Simulation summary

Q: What does HISS give for a neutral O interstitial defect in Al₄GaIn₃Sb₈ (space group Pm) (32-atom cell)?
A: The calculated largest spacing between adjacent energy levels near the Fermi level is 1.243 eV and the calculated highest occupied to lowest unoccupied eigenvalue gap is 1.243 eV.

Experiment gives Ag2BaGeS4 (tetragonal, I-42m) a band gap of 2.02 eV.
Task: estimate the hybrid DFT (HSE06) result for Ag₂BaGeS₄ (space group I222).
Answer: calculated largest spacing between adjacent energy levels near the Fermi level 1.672 eV and calculated highest occupied to lowest unoccupied eigenvalue gap 1.672 eV

Task: estimate the hybrid DFT (HSE06) result for Sb substituting for Te (site 4 of 5) in Pb5Cd2Se2Te5 (space group Cm) (1 in 15).
Answer: calculated largest spacing between adjacent energy levels near the Fermi level 0.543 eV, calculated highest occupied to lowest unoccupied eigenvalue gap 0.000 eV and maximum local spin moment 0.189 μ_B

Q: What does hybrid DFT (HSE06) give for Sc substituting for Bi (site 1 of 2) in SrBi2O4 (space group C2/m) (1 in 8)?
A: The calculated largest spacing between adjacent energy levels near the Fermi level is 3.526 eV and the calculated highest occupied to lowest unoccupied eigenvalue gap is 3.526 eV.

Task: estimate the r2SCAN+D3(BJ)-ATM result for a neutral V vacancy in VTaO4 (space group C2/m) (36-atom cell) (remark: doubtful).
Answer: calculated largest spacing between adjacent energy levels near the Fermi level 1.538 eV

Task: estimate the DFT (r2SCAN) result for neutral Ta on the Si site (site 1 of 2) in O₈ScSi₂Ta (space group I4̄) (24-atom cell).
Answer: calculated largest spacing between adjacent energy levels near the Fermi level 3.666 eV and calculated highest occupied to lowest unoccupied eigenvalue gap 0.000 eV

Q: What does HSE06+D3(BJ) give for Hg at the In position in At₃In (space group C2/m) (1 in 8)?
A: The calculated largest spacing between adjacent energy levels near the Fermi level is 1.367 eV and the calculated highest occupied to lowest unoccupied eigenvalue gap is 0.000 eV.

Task: estimate the DFT (r2SCAN) result for O at the F position (site 1 of 5) in F₁₁Hf₂NaV (space group C2/m) (1 in 22).
Answer: calculated largest spacing between adjacent energy levels near the Fermi level 2.641 eV and calculated highest occupied to lowest unoccupied eigenvalue gap 0.000 eV

Q: What does hybrid DFT (HSE06) give for In at the Hg position (site 2 of 2) in CdHg₃Te₄ (space group P4̄m2) (1 in 12)?
A: The calculated largest spacing between adjacent energy levels near the Fermi level is 0.208 eV and the calculated highest occupied to lowest unoccupied eigenvalue gap is 0.000 eV.

Task: estimate the hybrid DFT (HSE06) result for MoSeTe₃W (space group P3m1).
Answer: calculated largest spacing between adjacent energy levels near the Fermi level 0.574 eV and calculated highest occupied to lowest unoccupied eigenvalue gap 0.574 eV

In experiments on undoped CaF3Rb (perovskite, Pm-3m), the band gap is 10.8 eV (impurity luminescence excitation spectrum).
Task: estimate the DFT (LDA) result for Cs at the Rb position in CaF₃Rb (space group P4/mbm) (1 in 6).
Answer: calculated largest spacing between adjacent energy levels near the Fermi level 6.812 eV and calculated highest occupied to lowest unoccupied eigenvalue gap 6.812 eV

Q: What does r2SCAN+D3(BJ) give for a neutral I monovacancy (site 1 of 3) in I₃Sc₂ (space group C2/m) (30-atom cell)?
A: The calculated largest spacing between adjacent energy levels near the Fermi level is 0.503 eV and the calculated highest occupied to lowest unoccupied eigenvalue gap is 0.503 eV.